A (001)-oriented surface of In6Ti5 (space group Immm) (6.6 Å film) was studied in GGA-PBEsol, where its surface energy σ equals 1.46 J m⁻².